{"formula": "monoclinic Hf2TiNb3O9N3", "sg": "P21, monoclinic", "xc": "HSE06 hybrid DFT", "static relative permittivity": 23.0}
{"formula": "trigonal BaTaNbO6", "sg": "P3, trigonal", "xc": "r²SCANh", "static relative permittivity": 16.0}
{"formula": "Mg4As2Te", "sg": "Fd-3m", "xc": "HSEsol", "static relative permittivity": 10.9}
{"formula": "Nb2Mo4O17", "sg": "P-1", "xc": "r2SCAN meta-GGA", "static relative permittivity": 30.0}
{"formula": "triclinic Ca2ScNbSi2O10", "sg": "P-1, triclinic", "xc": "PBE0", "static relative permittivity": 15.6}
{"formula": "gamma-nickel orthosilicate", "xc": "r²SCAN+U, with HSE06's ε∞", "static relative permittivity": 8.2, "measured": "Ni2SiO4 (olivine, Pnma): static permittivity = 7.04 (ceramic, microwave frequency, 95.7% dense, Hakki-Coleman resonator)"}
{"formula": "Te2SO7", "sg": "Pmn21", "xc": "r2SCAN meta-GGA", "static relative permittivity": 14.7}
{"formula": "orthorhombic BaLa2O4", "sg": "Pnma, orthorhombic", "xc": "PBE0", "static relative permittivity": 30.3}